## orthorhombic CuAsTeSe (Pnma, No. 62)
r2SCAN+rVV10 results
remark: with spin-orbit coupling
decomposition energy ΔEd (compound minus competing phases): 43 meV atom⁻¹

## hexagonal Ir3ThB2 (P6/mmm, No. 191)
r2SCAN results
bulk modulus B: 269 GPa

## rhombohedral Al3Ga3SrBa3O12Te (R3, No. 146)
HSE06 results
calculated min. direct gap: 3.29 eV
bandgap calculated with spin–orbit coupling (SOC): 3.09 eV

## CdZnTeI2 (Imm2)
r2SCAN results
formation energy per atom: -0.6 eV per atom

## rhombohedral SbAsTe3 (R3m, No. 160)
HSE06 results
calculated min. direct gap: 0.48 eV

## rhombohedral titanium disulphide (R-3m, No. 166)
r2SCAN+D4 results
elastic shear modulus: 20 GPa
modulus of elasticity: 50 GPa

## Se11S (P2)
r2SCAN+rVV10 results
formation energy per atom: 0.0 eV per atom

## orthorhombic AuRb4Cs5O (Cmcm, No. 63), (011) face
r2SCAN results
surface energy σ: 0.1 J/m2

## SbBrF2 (Pca21)
r2SCAN+D4 results
magnetization M: 0.0 μ_B/atom

## Y3BiTe2 (Immm), spin-orbit: if heavy
Ziman's formula (on r2SCAN's electron-phonon coupling, with PBEsol's spin-orbit correction) results
phonon-limited TCR at 300 K (r2SCAN, including any SOC correction): 0.345 % per K

## orthorhombic ZnBeP4 (P2_12_12_1, No. 19)
r2SCANh results
static dielectric constant κ: 9

## triclinic PbSe4 (P1, No. 1), level: amset-hse06, length: 12, thickness: 3, oxide: 0.7, gates: 2, supply: 0.6, off: -8
DEVSIM on a coarser mesh, from AMSET on HSE06's bands results
ring-oscillator nFET on-current Ion: 794 μA/μm
pFET on-current in the ring oscillator: 615 μA/μm